1. HfO2/SiO2 (IL)/Si(001), Si atom (bonded to 3 O at 1.63 to 1.65 Å and 1 Si at 2.41 Å; 1.4 Å from the defect's centre; 1.4 Å into the amorphous SiO2 from the SiO2/HfO2 interface nearest the channel's upper face) at an O vacancy (charge 0; 2.7 Å into the amorphous SiO2 from the SiO2/HfO2 interface nearest the channel's upper face) in a stack: HSE06 ΔSCF (remark: atoms' shifts narrowly missed their lab check; one small model of the interface; the frozen core made Si's shifts 12% too large in test molecules) core-level Si 2p binding-energy shift (relative to the same atom without the defect) -0.68 eV
2. SiO2 on Si(001) (model 3), Si atom (bonded to 1 O at 1.64 Å and 3 Si at 2.32 to 2.34 Å; 2.4 Å into the Si from the interface) in a stack: PBEsol ΔSCF on HSE06 geometries (remark: atoms' shifts narrowly missed their lab check; one small model of the interface; the frozen core made Si's shifts 12% too large in test molecules) core-level Si 2p binding-energy shift (relative to the mean line inside the Si) 0.45 eV, initial-state part of the Si 2p shift (relative to the mean line inside the Si) 0.08 eV, final-state (screening) part of the Si 2p shift (relative to the mean line inside the Si) 0.37 eV
3. SiO2/4H-SiC (polar faces), Si atom (bonded to 3 O at 1.62 to 1.68 Å and 1 C at 1.85 Å; 2.6 Å from the defect's centre; 0.9 Å into the amorphous SiO2 from the interface at the C face (000-1) of 4H-SiC) at an O vacancy (charge -1; spin moment 1 μB; 1.7 Å into the amorphous SiO2 from the interface at the C face (000-1) of 4H-SiC) in a stack: r2SCAN ΔSCF on HSE06 geometries (remark: atoms' shifts narrowly missed their lab check; one small model of the interface; the mean of any spin-split line; the frozen core made Si's shifts 12% too large in test molecules) core-level Si 2p binding-energy shift (relative to the same atom without the defect) -0.73 eV
4. diamond cubic silicon (Fd-3m, No. 227), Ir interstitial, charge -1, atom: Si with 4 Si at 2.30 to 2.45 Å and 1 Ir at 2.37 Å, 2.4 Å from the defect: r2SCAN ΔSCF (remark: such values missed their lab check; one k-point can split like atoms by about 0.3 eV; the frozen core may make Si's shifts 10 to 20% too large) core-level Si 2p binding-energy shift (relative to the perfect crystal) -0.44 eV, initial-state part of the Si 2p shift (relative to the perfect crystal) -0.33 eV, final-state (screening) part of the Si 2p shift (relative to the perfect crystal) -0.11 eV
5. 4H-SiC (P63mc), Mg on Si's site, 4H polytype, charge -2, on the Si site with 4 C at 1.88 to 1.89 Å, atom: Si with 4 C at 1.81 to 1.91 Å, 3.1 Å from the defect: HSE06 ΔSCF on r2SCAN geometries (remark: such values missed their lab check; the frozen core may make Si's shifts 10 to 20% too large) core-level Si 2p binding-energy shift (relative to the same site in the perfect crystal) -0.98 eV, core-level Si 2p binding-energy shift (relative to the mean over Si's sites in the perfect crystal) -0.96 eV